DFT results

- AgCuHgSnTe$_{4}$ (space group I-4): HSE06 with spin-orbit coupling k-space distance between the Weyl points nearest E$_{F}$ (HSE06) 0.00 Å⁻¹, log10 of the conduction electron concentration in cm⁻³ at room temperature (HSE06) 17.5